Simulation summary

the reaction (CH3)2NNH2* → CH3N(CH2)NH2* + H* on Ru(0001) precovered with 0.6 cymene per nm², 1.59 nm² cell, cymene: p-cymene
functional: r2SCAN+rVV10//rev-vdW-DF2
remark: the same calculation in rev-vdW-DF2 missed its lab check on clean surfaces' barriers
forward barrier E_a,fwd, referenced to the adsorbed reactant: 0.63 eV

reaction Rh(EtCp)(chd)* → Rh(EtCp)* + chd* on Rh(100), chd: 1,3-cyclohexadiene
functional: r2SCAN+rVV10//rev-vdW-DF2
remark: the same calculation in rev-vdW-DF2 missed its lab check; the path may rise further; only an estimate, as no saddle converged
forward barrier E_a,fwd, referenced to the adsorbed reactant: 0.20 eV
transition-state energy referenced to the vapor-phase reactant: -2.13 eV

CCHCHCHCC(a) → CCHCHCHC(a) + C(a), RuAl(110), Al/Ru termination
functional: rev-vdW-DF2
remark: this method missed its lab check
forward barrier E_a,fwd, referenced to the adsorbed reactant: 1.22 eV

elementary step (CH3)2NNH2* → CH3N(CH2)NH2* + H* on CO-covered Mo(110) with 10.7 preadsorbed CO per nm², simulation cell of 1.12 nm² in the surface plane
functional: RPBE//rev-vdW-DF2
remark: the barrier may be too high, as the path starts above the reactants' lowest state; further bonds break past the saddle; the reactant is unbound in this method, so this means little
forward barrier E_a,fwd, referenced to the adsorbed reactant: 0.65 eV

the reaction CH3CH2CH2CH3* → CH3CH2CH2CH2* + H* on Al/Cu-terminated θ-CuAl2(101)
functional: rev-vdW-DF2
remark: this method missed its lab check
forward barrier E_a,fwd, referenced to the adsorbed reactant: 1.58 eV
transition-state energy referenced to the vapor-phase reactant: 1.24 eV

decomposition of surface-bound CH2N to surface-bound CH2 and nitrogen adatom on Pt(111)
functional: optB88-vdW//rev-vdW-DF2
remark: the same calculation in rev-vdW-DF2 missed its lab check
forward barrier E_a,fwd, referenced to the adsorbed reactant: 1.76 eV

reaction MoH2Cp2* → MoH2(Cp)* + (Cp)* on Si-terminated tetragonal MoSi2(112) precovered with 19.4 Mo per nm², simulation cell of 1.65 nm² in the surface plane
functional: optB88-vdW//rev-vdW-DF2
remark: the same calculation in rev-vdW-DF2 missed its lab check on clean surfaces' barriers; an adsorbate's ring lies on the surface, and has nearly left its metal; an adsorbed state may be short-lived; the surface itself rearranges; DFT didn't follow the whole path
forward barrier E_a,fwd, referenced to the adsorbed reactant: 0.49 eV

the reaction Ti(CH3CH(CH3)O)2* → Ti(CH3CH(CH2)O)(CH3CH(CH3)O)* + H* on Si/Ti-terminated C54-TiSi2(131) (axes a < b < c)
functional: rev-vdW-DF2
remark: this method missed its lab check; the barrier may be too low, as DFT didn't follow the whole path
forward barrier E_a,fwd, referenced to the adsorbed reactant: 0.83 eV

H loss from Si3H8* to give SiH3SiH2SiH2* and H* on the Si-terminated (110) facet of Mo3Si already carrying 8.9 Cl adatoms per nm², simulation cell of 1.35 nm² in the surface plane
functional: r2SCAN+rVV10//rev-vdW-DF2
remark: the same calculation in rev-vdW-DF2 missed its lab check on clean surfaces' barriers; the barrier may be too high, as the path starts above the reactants' lowest state; the saddle has no imaginary mode on a rigid slab; the layer rearranges into a higher form than its reference, and a lower one may exist; the barrier may be too low, as DFT didn't follow the whole path
forward barrier E_a,fwd, referenced to the adsorbed reactant: 1.66 eV
transition-state energy referenced to the vapor-phase reactant: 1.20 eV

SiF2N(CH3)2(a) → SiFN(CH3)2(a) + F(a) on the Si-terminated (110) face of Mo5Si3
functional: optB88-vdW//rev-vdW-DF2
remark: the same calculation in rev-vdW-DF2 missed its lab check
forward barrier E_a,fwd, referenced to the adsorbed reactant: 0.87 eV

surface reaction IrH(CO)4(ads) → IrH(CO)3(ads) + CO(ads) on NH-covered Ir(111) (5.8 NH per nm²), simulation cell of 1.03 nm² in the surface plane
functional: optB88-vdW//rev-vdW-DF2
remark: the same calculation in rev-vdW-DF2 missed its lab check on clean surfaces' barriers; the layer rearranges into a higher form than its reference, and a lower one may exist; an adsorbed state may be short-lived; an earlier saddle may be higher
forward barrier E_a,fwd, referenced to the adsorbed reactant: 0.11 eV

reaction [CH3][N]1[SiH2]2[N]([CH3])[C]12[CH3]* → cyclo[C(CH3)(NCH3)N(CH3)SiH2]* on Ni/Si-terminated NiSi(010) (axes b < a < c)
functional: r2SCAN+rVV10//rev-vdW-DF2
remark: the same calculation in rev-vdW-DF2 missed its lab check; a bond is so stretched that an adsorbate may be little more than its pieces; further bonds break past the saddle; the top lies below the separated reactants or products
forward barrier E_a,fwd, referenced to the adsorbed reactant: 0.33 eV